At the r2SCAN level, GaMnNi3 (C2/c, No. 15) shows an absolute value of the nuclear quadrupole coupling constant of gallium of 1.17 MHz and a highest nuclear quadrupole resonance frequency of gallium of 0.601 MHz.